First-principles data

* In$_{2}$CrAlO$_{6}$ (space group R3, #146), Si$_\text{Al}$, 1 out of 4: r2SCAN+rVV10 (remark: doubtful: the moment doesn't fit the electron count, so bands are partly filled on this k-mesh) net μ$_{spin}$ per cell 12.48 Bohr magnetons, maximum spin magnetic moment on a single atom 2.671 Bohr magnetons
* ditungsten boride (W$_{2}$B) (space group I4/mcm, #140), Al$_\text{W}$, 1 out of 16: AM05 average DOS within approximately ±0.4 eV of the Fermi level 0.476 states/eV per atom
* InAsS$_{3}$ (space group Immm, #71): HSE06 formation enthalpy -0.1 eV per atom
* Sc$_{2}$PdCu (space group P4/mmm, #123), (110) surface plane, film thickness 4.6 Å: r2SCAN average distance from each atom to its closest neighbor 2.613 Å, height difference between the highest and lowest nuclei in the film 2.367 Å, minimum distance between any two atoms 2.595 Å
* Y$_{3}$Sc$_{5}$N$_{8}$ (space group Cm, #8), neutral N$_\text{i}$, 32-atom supercell, elemental reference states: r2SCAN E$_{f}$ 2.6 eV
* Mg$_{8}$YZn$_{4}$ (space group C2/m, #12): HSE06 average DOS within approximately ±0.4 eV of the Fermi level 0.280 states/eV per atom
* KH$_{4}$F$_{5}$ (space group I4$_{1}$/a, #88): GW (G0W0@r2SCAN) calculated maximum gap around the Fermi energy 12.64 eV, calculated energy separation between the highest filled and lowest empty states 12.64 eV
* TlCuMnSe$_{2}$ (space group I$\bar{4}$m2, #119), Al$_\text{Mn}$, 1 out of 5: LDA (remark: not the ground state) net μ$_{spin}$ per cell 19 Bohr magnetons, maximum spin magnetic moment on a single atom 4.067 Bohr magnetons